MoTaS2Te2, sheet by r²SCAN+rVV10 (remark: doubtful) → electron work function 4.93 eV
WSSe, 2D sheet, -0.75% equibiaxial in-plane strain by MS2 (remark: doubtful) → electron affinity 3.98 eV
SnGe$_{2}$SiO$_{8}$ (space group C2) by PBEsol → mean atomic volume 15.3 Å3/atom
LiBiTi2O6 (space group Pmm2) by PBE → Voigt–Reuss–Hill shear modulus 26.48 GPa, isotropic Young's modulus in the Voigt–Reuss–Hill (VRH) scheme 69.98 GPa, ν (Hill average) 0.322, longitudinal sound speed in the polycrystalline material 4.523 km/s, v$_{t}$ (polycrystal) 2.320 km/s
Cd3SeTe2 (space group C222), -4.5% biaxial strain in the (100) plane, other dimensions held by bond-order (force field) (remark: doubtful: it relaxed to a cell whose proportions differ from the given one's by over 8%) → E(ε) − E(0) 52.91 meV atom⁻¹, avg. in-plane stress (+ = tension) -7.426 GPa
Zr5AlSb3 (space group P63/mcm) by PBE → near-Fermi-level density of states (DOS, window half-width ≈ 0.4 eV) 0.489 states/eV per atom
alpha-zirconium (space group P6$_{3}$/mmc) by PBE → near-Fermi-level density of states (DOS, window half-width ≈ 0.2 eV) 1.012 states/eV per atom
AgSn2As2 (space group R-3m) by PET-MAD-S 1.6 (machine-learned potential) → formation enthalpy 0.03 eV per atom